Simulation summary

[r2SCAN molecular dynamics] clean amorphous HfO2 after replacing O with 2 F at 0.8 nm⁻², recoil ejection of HfF from the surface, one trajectory at a recoil energy of 20.49 eV, collective outward-normal kick to HfF including bridging ligands, 5 Hf-O and 1 F-Hf surface bonds, Hf 1.08 Å below the highest atom, 1.19 nm² cell, 0 K (remark: a learned potential made the glass): net potential-energy increase ΔEp after 108.02 fs = 11.06 eV, net potential-energy increase ΔEp after 136.25 fs = 13.33 eV, net potential-energy increase ΔEp after 163.72 fs = 13.56 eV, net potential-energy increase ΔEp after 194.13 fs = 15.14 eV, net potential-energy increase ΔEp after 233.54 fs = 14.74 eV
[r2SCAN molecular dynamics] I-modified Cu(111) (1.5 I nm⁻² added to the bare surface), recoil ejection of CuI from the surface, outward normal recoil on the CuI moiety as a whole, bridging ligands shared with neighbours included, surface coordination 9 Cu-Cu/2 I-Cu, Cu 2.22 Å down from the highest atom, 0.66 nm² surface cell, 0 K, 5.343 eV, one trajectory: net potential-energy increase ΔEp after 23.72 fs = 0.59 eV, net potential-energy increase ΔEp after 48.87 fs = 1.40 eV, net potential-energy increase ΔEp after 75.71 fs = 2.17 eV, net potential-energy increase ΔEp after 105.79 fs = 2.92 eV, net potential-energy increase ΔEp after 141.14 fs = 3.51 eV, net potential-energy increase ΔEp after 188.97 fs = 3.85 eV
[r2SCAN molecular dynamics] Br-modified (100) Si (2×1 reconstruction, starting termination of one H per dimer atom, 0.8 Br-for-H substitutions per nm²), recoil ejection of SiBr from the surface, single trajectory, recoil energy 19.06 eV, whole SiBr group kicked along the outward surface normal, 3 Si–Si bonds to the surface, group's Si atom 2.08 Å below the topmost atom, 1.18 nm² cell, 0 K: net potential-energy increase ΔEp after 9.02 fs = 0.92 eV, net potential-energy increase ΔEp after 18.4 fs = 2.66 eV, net potential-energy increase ΔEp after 28.01 fs = 4.37 eV, net potential-energy increase ΔEp after 37.96 fs = 5.54 eV, net potential-energy increase ΔEp after 50 fs = 6.57 eV, net potential-energy increase ΔEp after 60.77 fs = 7.41 eV
[r2SCAN molecular dynamics] bare TiN(100) modified by 2:1 O-for-N replacement (5.6/nm²), recoil ejection of TiO from the surface, 13.95 eV outward normal kick, whole TiO moiety with shared ligands, anchored by 3 Ti-N, 2 Ti-O and 1 O-Ti bonds, Ti 1.77 Å below the highest atom, 0.71 nm² cell, 0 K, 1 trajectory: net potential-energy increase ΔEp after 8.33 fs = 1.28 eV, net potential-energy increase ΔEp after 17.35 fs = 3.44 eV, net potential-energy increase ΔEp after 27.28 fs = 5.19 eV, net potential-energy increase ΔEp after 38.16 fs = 6.13 eV, net potential-energy increase ΔEp after 49.65 fs = 6.35 eV, net potential-energy increase ΔEp after 62.89 fs = 6.86 eV
[r2SCAN molecular dynamics] amorphous Al2O3 with fluorine, reconstructed, one impact of a neutral 35 eV Ar atom, perpendicular incidence, impact site 0.1 Å from the centre of the largest hollow among the top atoms, path missing Al (1.4 Å below the top) by 0.39 Å and O (0.9 Å below the top) by 1.55 Å, slab temperature 0 K, depth origin at the host's highest atom, increasing downward (remark: one trajectory, not a mean; a learned potential made the glass): net potential-energy increase ΔEp after 1 fs = -0.03 eV, net potential-energy increase ΔEp after 6 fs = -0.02 eV, net potential-energy increase ΔEp after 11 fs = 0.42 eV, net potential-energy increase ΔEp after 16 fs = 3.40 eV, net potential-energy increase ΔEp after 22.4 fs = 18.55 eV, net potential-energy increase ΔEp after 43.4 fs = 17.73 eV
[r2SCAN molecular dynamics] non-crystalline InGaZnO4 with OH, rearranged, then with added HF at an areal density of 5.2 nm⁻², recoil ejection of ZnF from the surface, 10.98 eV outward normal kick, whole ZnF moiety with shared ligands, anchored by 3 Zn-O, 1 Zn-F and 1 F-Zn bonds, Zn 3.80 Å below the highest atom, 1.16 nm² cell, 0 K, 1 trajectory (remark: may be off, as the trajectory didn't conserve energy well; a learned potential made the glass): net potential-energy increase ΔEp after 101.79 fs = 5.37 eV, net potential-energy increase ΔEp after 124.11 fs = 6.05 eV, net potential-energy increase ΔEp after 148.11 fs = 5.74 eV, net potential-energy increase ΔEp after 179.61 fs = 6.14 eV, net potential-energy increase ΔEp after 212.39 fs = 6.52 eV, net potential-energy increase ΔEp after 263.39 fs = 6.45 eV
[r2SCAN molecular dynamics] rearranged form of amorphous Si3N4 with NH2 and NH, one impact of a neutral 50 eV Ar atom, incident along the normal, on a line that passes 1.32 Å from N 3.1 Å below the top and 1.86 Å from N 2.8 Å below the top, slab at 0 K, depths below the host's highest atom, negative above it (remark: one trajectory, not a mean; a learned potential made the glass): net potential-energy increase ΔEp after 25.9 fs = 25.78 eV, net potential-energy increase ΔEp after 32.7 fs = 23.63 eV, net potential-energy increase ΔEp after 60.8 fs = 29.47 eV, net potential-energy increase ΔEp after 107.5 fs = 28.72 eV, net potential-energy increase ΔEp after 176.9 fs = 24.71 eV, net potential-energy increase ΔEp after 219.8 fs = 21.79 eV
[r2SCAN molecular dynamics] α-quartz SiO2(0001) hydroxylated with 9.7 geminal silanols per nm², one impact of a neutral 50 eV Ar atom, incident along the normal, aimed at a point 0.1 Å from the highest Si atom, on a line that passes 1.36 Å from O at the top and 1.42 Å from O 0.2 Å below the top, slab at 0 K, depths below the host's highest atom, negative above it (remark: the total energy wasn't well conserved; one trajectory, not a mean): net potential-energy increase ΔEp after 190.4 fs = 22.64 eV, net potential-energy increase ΔEp after 392.1 fs = 16.52 eV
[r2SCAN molecular dynamics] bare Mo(110), one impact of a neutral 25 eV Xe atom, incident along the normal, on a line that passes 0.87 Å from Mo at the top and 0.84 Å from Mo 2.1 Å below the top, slab at 0 K, depths below the host's highest atom, negative above it (remark: one trajectory, not a mean): net potential-energy increase ΔEp after 1.3 fs = -0.05 eV, net potential-energy increase ΔEp after 11.6 fs = -0.07 eV, net potential-energy increase ΔEp after 22.3 fs = -0.03 eV, net potential-energy increase ΔEp after 33 fs = 0.43 eV, net potential-energy increase ΔEp after 44 fs = 4.11 eV, net potential-energy increase ΔEp after 54.6 fs = 10.35 eV
[r2SCAN molecular dynamics] 2D MoS2 (one layer) with added Cl at 2.9 nm⁻², recoil ejection of Cl from the surface, individual trajectory of chlorine recoiling perpendicularly outward from 4.29 Å below the slab's highest atom, initial kinetic energy 4.789 eV, 2 Cl–Mo bonds to the surface, 0 K, 1.40 nm² cell: net potential-energy increase ΔEp after 10.26 fs = 0.68 eV, net potential-energy increase ΔEp after 22.49 fs = 1.84 eV, net potential-energy increase ΔEp after 37.43 fs = 2.67 eV, net potential-energy increase ΔEp after 55.65 fs = 2.77 eV, net potential-energy increase ΔEp after 76.33 fs = 2.85 eV, net potential-energy increase ΔEp after 99.82 fs = 3.22 eV
[r2SCAN molecular dynamics] initially clean asymmetric-dimer Ge(100)-p(2×2) with Cl added to a coverage of 9.4 × 10¹⁴ atoms/cm², recoil ejection of GeCl3 from the surface, GeCl3 with 1 Ge-Ge bond to the surface given 2.729 eV of translational energy straight out along the normal, its Ge starting 1.39 Å under the highest atom, single run in a 1.28 nm² cell at 0 K (remark: may be off, as the trajectory didn't conserve energy well): net potential-energy increase ΔEp after 34.08 fs = 0.48 eV, net potential-energy increase ΔEp after 69.81 fs = 1.06 eV, net potential-energy increase ΔEp after 114.46 fs = 1.67 eV, net potential-energy increase ΔEp after 185.91 fs = 2.15 eV, net potential-energy increase ΔEp after 315.41 fs = 2.26 eV